Simulation summary

When HfNi₂Si₂ (space group I4/mmm) is calculated with DFT-LDA, the density of states within about 0.4 eV of the Fermi level is 0.555 states/eV per atom.